When a 180° domain wall on (100) in tetragonal BaTiO3 containing an O vacancy (pseudomorphic to SrTiO3, q = +2, defect coordinates (0, 0.5, 0.5) referred to the non-polar parent structure, defect coverage of one per 65 Å² of wall, planar wall displacement) is calculated with r2SCAN+rVV10 (remark: not checked against measurements; uncorrected for its images' field, which can attract the wall), the barrier for the wall to step through the defect (easier direction) is 0.248 eV, the barrier for the wall to step through the defect (harder direction) is 0.279 eV, the highest overall climb for the wall to pass the defect (easier direction) is 0.337 eV and the highest overall climb for the wall to pass the defect (harder direction) is 0.337 eV.
When the gas-phase dissociation Te(iPr)Cl⁻ → TeCl + iPr⁻ is calculated with ωB97M-V//ωB97X-D3(BJ) (remark: not checked against measurements), the dissociation energy at 0 K is 3.88 eV.
We ran scalar-relativistic PBE0 on the O + Cr system (two neutral atoms in free space) (zero of energy at infinitely separated atoms, lowest electronic state obtained) (remark: not checked against measurements) and found that its interaction energy (0.4 Å apart) is 815.7 eV, its interaction energy (0.45 Å apart) is 590.6 eV, its interaction energy (0.5 Å apart) is 425.7 eV, its interaction energy (0.6 Å apart) is 219.8 eV, its interaction energy (0.7 Å apart) is 116.0 eV and its interaction energy (0.8 Å apart) is 63.23 eV.
We ran r2SCAN+rVV10 on a 4-atom Al cluster on CH3-terminated Si(111), with one CH3 per top-layer Si atom (lowest in energy among the heaped or upright isomers) and found that its shortest Al-Al distance within the cluster is 2.52 Å, its shortest distance to a surface H atom is 2.47 Å, its net Bader charge on the cluster is 0.07 e, its net Hirshfeld spin moment on the cluster is 0.0 μB and its adhesion energy against the free cluster frozen in this shape (positive if bound) is 0.31 eV.
When a Ga atom (bonded to 4 O; 3.72 Å from the defect) at an O vacancy holding one H (charge +1; as H on metal; the missing O was bonded to 2 In and 2 Zn; nearest metals Zn at 1.8 Å, In at 2.2 Å, Zn at 2.6 Å, In at 3.1 Å and Ga at 3.1 Å) in amorphous In-Ga-Zn oxide (In:Ga:Zn = 3:1:1) is calculated with LAK on r2SCAN geometries (remark: such values missed their lab check; a learned potential made the glass), the quadrupole coupling C_Q of ⁷¹Ga is 25.7 MHz.
We ran RPBE on a 2-atom Ti cluster on TiN(111) capped by 1 ML O occupying the N sites of the following layer (most stable configuration found, no reaction with the surface) (remark: the same calculation in r2SCAN+rVV10 missed its lab check; an idealized termination) and found that its binding energy per atom against isolated adatoms (positive if bound) is -0.54 eV, its energy to detach one atom as an isolated adatom is -1.09 eV, its energy per atom relative to the bulk metal is 0.22 eV and its binding energy per atom against free atoms (positive if bound) is 4.59 eV.
When the gas-phase dissociative electron attachment e⁻ + SnCl2(OiPr) → SnCl(OiPr)⁻ + Cl is calculated with r2SCAN-D4//ωB97X-D3(BJ) (remark: not checked against measurements), the thermochemical threshold energy at 0 K is 0.83 eV.
We ran LAK on r2SCAN geometries on an O atom (bonded to 2 In and 2 Zn; 3.82 Å from the defect) at interstitial H (charge -1; as H on metal; nearest metals Ga at 1.6 Å, Ga at 1.8 Å, Ga at 2.6 Å, Zn at 2.7 Å and Zn at 3.4 Å) in underdense amorphous InGaZnO4 of density 5.24 g/cm³ (remark: such values missed their lab check; a learned potential made the glass; usually not the lowest form at this charge) and found that its quadrupole coupling C_Q of ¹⁷O is 2.48 MHz.